Computed values

tetragonal Al2Cu4NbTi in P4/mmm, tetragonal (m/n superlattice, m = 1, n = 1) was studied in MACE-MPA-0 (machine-learned potential), where its average volume per atom equals 13.8 Å³/atom.